Q: What does r2SCAN+rVV10 give for BaK2Se4U (P2/m, monoclinic)?
A: The K 3p electron count per atom (filled states) is 6.0, the mean energy of the filled potassium 3p states measured from the valence band edge is -14.03 eV, the Ba 5p electron count per atom (filled states) is 6.0, the mean energy of the filled barium 5p states measured from the valence band edge is -12.74 eV, the U 6d electron count per atom (filled states) is 2.3 and the U 5f electron count per atom (filled states) is 2.9.

Task: estimate the r2SCAN meta-GGA result for HfLaNi2 (P4/mmm, tetragonal).
Answer: Ni 3d electron count per atom (filled states) 8.8 and centroid of the occupied Ni 3d PDOS (EF = 0) -2.00 eV

Q: What does r2SCAN meta-GGA give for PbSb2O6-type strontium metaantimonate?
A: The Sb 5s electron count per atom (filled states) is 0.7, the mean energy of the filled antimony 5s states measured from the valence band edge is -7.26 eV, the Sb 5p electron count per atom (filled states) is 1.1, the mean energy of the filled antimony 5p states measured from the valence band edge is -3.85 eV, the O 2p electron count per atom (filled states) is 5.1 and the mean energy of the filled oxygen 2p states measured from the valence band edge is -1.72 eV.

Task: estimate the r2SCAN meta-GGA result for ScCo4Ge2 (P42/mnm).
Answer: Ge 4p electron count per atom (filled states) 3.3 and centroid of the occupied Ge 4p PDOS (EF = 0) -3.91 eV

Task: estimate the r2SCAN+U result for SrW4O12 (Im-3m).
Answer: W 5d electron count per atom (filled states) 3.2, centroid of the occupied W 5d PDOS (EF = 0) -6.20 eV, O 2p electron count per atom (filled states) 4.9 and centroid of the occupied O 2p PDOS (EF = 0) -5.15 eV

Q: What does r2SCAN meta-GGA give for C3S6Ta6Zr (C2/m, monoclinic)?
A: The Zr 4d electron count per atom (filled states) is 2.8, the Ta 5d electron count per atom (filled states) is 3.8, the C 2p electron count per atom (filled states) is 3.3, the centroid of the occupied C 2p PDOS (EF = 0) is -5.31 eV, the S 3p electron count per atom (filled states) is 4.6 and the centroid of the occupied S 3p PDOS (EF = 0) is -4.74 eV.

Task: estimate the r2SCAN meta-GGA result for Au3Cu12Ga (P4/mmm, tetragonal).
Answer: Ga 4p electron count per atom (filled states) 2.8 and centroid of the occupied Ga 4p PDOS (EF = 0) -4.17 eV

Task: estimate the r2SCAN meta-GGA result for Ag7Ga2 (P-31m).
Answer: Ag 4d electron count per atom (filled states) 9.8, centroid of the occupied Ag 4d PDOS (EF = 0) -4.98 eV, Ga 4s electron count per atom (filled states) 1.4, centroid of the occupied Ga 4s PDOS (EF = 0) -6.11 eV, Ga 4p electron count per atom (filled states) 2.4 and centroid of the occupied Ga 4p PDOS (EF = 0) -3.76 eV

Q: What does r2SCAN meta-GGA give for AgAu2La4Rh (R-3m, rhombohedral)?
A: The Ag 4d electron count per atom (filled states) is 9.8, the centroid of the occupied Ag 4d PDOS (EF = 0) is -4.97 eV, the Au 5d electron count per atom (filled states) is 9.5 and the centroid of the occupied Au 5d PDOS (EF = 0) is -4.94 eV.

Task: estimate the r2SCAN+rVV10 result for Co3IrSe8 (C2/m, monoclinic).
Answer: Co 3d electron count per atom (filled states) 7.7, centroid of the occupied Co 3d PDOS (EF = 0) -1.63 eV, Ir 5d electron count per atom (filled states) 7.6, centroid of the occupied Ir 5d PDOS (EF = 0) -2.98 eV, Se 4p electron count per atom (filled states) 4.3 and centroid of the occupied Se 4p PDOS (EF = 0) -3.49 eV

Task: estimate the r2SCAN meta-GGA result for Au8In2Ga (Immm).
Answer: Ga 4s electron count per atom (filled states) 1.3, centroid of the occupied Ga 4s PDOS (EF = 0) -7.52 eV, Ga 4p electron count per atom (filled states) 2.6 and centroid of the occupied Ga 4p PDOS (EF = 0) -4.32 eV

Task: estimate the r2SCAN meta-GGA result for Ru2MnGa (P4/mmm).
Answer: Ga 4p electron count per atom (filled states) 2.3 and centroid of the occupied Ga 4p PDOS (EF = 0) -3.64 eV

Task: estimate the r2SCAN meta-GGA result for Ge2Sn2Sr (P-3m1, trigonal).
Answer: Sn 5s electron count per atom (filled states) 1.5, centroid of the occupied Sn 5s PDOS (EF = 0) -7.28 eV, Sn 5p electron count per atom (filled states) 2.4, centroid of the occupied Sn 5p PDOS (EF = 0) -3.80 eV, Ge 4s electron count per atom (filled states) 1.6 and centroid of the occupied Ge 4s PDOS (EF = 0) -8.54 eV

Q: What does r2SCAN meta-GGA give for NiS4Sc6 (Cmcm, orthorhombic)?
A: The Ni 3d electron count per atom (filled states) is 8.8, the centroid of the occupied Ni 3d PDOS (EF = 0) is -2.08 eV, the Sc 3d electron count per atom (filled states) is 1.9, the centroid of the occupied Sc 3d PDOS (EF = 0) is -2.72 eV, the S 3p electron count per atom (filled states) is 4.8 and the centroid of the occupied S 3p PDOS (EF = 0) is -5.49 eV.

Task: estimate the r2SCAN+rVV10 result for Ba3InCmS6 (R-3c, rhombohedral).
Answer: Ba 5p electron count per atom (filled states) 6.0, mean energy of the filled barium 5p states measured from the valence band edge -11.85 eV, In 5s electron count per atom (filled states) 0.9, mean energy of the filled indium 5s states measured from the valence band edge -6.02 eV, In 5p electron count per atom (filled states) 1.6 and Cm 6d electron count per atom (filled states) 1.9

Q: What does r2SCAN+rVV10 give for Cs2HgS4Ti (Fddd, orthorhombic)?
A: The Cs 5p electron count per atom (filled states) is 6.0, the mean energy of the filled cesium 5p states measured from the valence band edge is -7.47 eV, the Hg 5d electron count per atom (filled states) is 9.9, the mean energy of the filled mercury 5d states measured from the valence band edge is -6.25 eV, the Ti 3d electron count per atom (filled states) is 2.7 and the S 3p electron count per atom (filled states) is 4.9.

Task: estimate the r2SCAN meta-GGA result for CuGa3La2Pt4 (P-4m2, tetragonal).
Answer: La 5d electron count per atom (filled states) 2.0, centroid of the occupied La 5d PDOS (EF = 0) -2.99 eV, La 4f electron count per atom (filled states) 0.2, centroid of the occupied La 4f PDOS (EF = 0) -2.24 eV, Pt 5d electron count per atom (filled states) 9.0 and centroid of the occupied Pt 5d PDOS (EF = 0) -3.72 eV

Q: What does r2SCAN meta-GGA give for ordered Mg0.5Cd0.5S (C2/m, monoclinic)?
A: The Cd 4d electron count per atom (filled states) is 10, the mean energy of the filled cadmium 4d states measured from the valence band edge is -7.92 eV, the S 3p electron count per atom (filled states) is 5.4 and the mean energy of the filled sulfur 3p states measured from the valence band edge is -2.32 eV.

Q: What does r2SCAN+rVV10 give for Th3P4-type La3Se4?
A: The La 5d electron count per atom (filled states) is 1.9, the La 4f electron count per atom (filled states) is 0.2, the centroid of the occupied La 4f PDOS (EF = 0) is -2.79 eV, the Se 4p electron count per atom (filled states) is 4.5 and the centroid of the occupied Se 4p PDOS (EF = 0) is -4.30 eV.

Q: What does r2SCAN meta-GGA give for Ac5I3O10Te2 (C2/m, monoclinic)?
A: The Te 5p electron count per atom (filled states) is 2.0, the mean energy of the filled tellurium 5p states measured from the valence band edge is -4.75 eV, the I 5p electron count per atom (filled states) is 5.4, the mean energy of the filled iodine 5p states measured from the valence band edge is -1.07 eV, the O 2p electron count per atom (filled states) is 4.8 and the mean energy of the filled oxygen 2p states measured from the valence band edge is -2.41 eV.

Q: What does r2SCAN meta-GGA give for Mg11SrZn (C2/m, monoclinic)?
A: The Zn 3d electron count per atom (filled states) is 10 and the centroid of the occupied Zn 3d PDOS (EF = 0) is -7.42 eV.

Q: What does r2SCAN meta-GGA give for Mg3S4Sc (I4/mmm, tetragonal)?
A: The Sc 3d electron count per atom (filled states) is 2.0, the S 3p electron count per atom (filled states) is 5.3 and the centroid of the occupied S 3p PDOS (EF = 0) is -5.59 eV.

Task: estimate the r2SCAN+U+rVV10 result for CoCs6O5Zn (Cm, monoclinic).
Answer: O 2p electron count per atom (filled states) 5.3 and mean energy of the filled oxygen 2p states measured from the valence band edge -1.85 eV

Q: What does r2SCAN+U give for MgNiO12P3Ti (R3c, rhombohedral)?
A: The Ni 3d electron count per atom (filled states) is 8.0, the centroid of the occupied Ni 3d PDOS (EF = 0) is -3.03 eV, the Ti 3d electron count per atom (filled states) is 1.9, the centroid of the occupied Ti 3d PDOS (EF = 0) is -4.48 eV, the P 3p electron count per atom (filled states) is 1.0 and the centroid of the occupied P 3p PDOS (EF = 0) is -5.56 eV.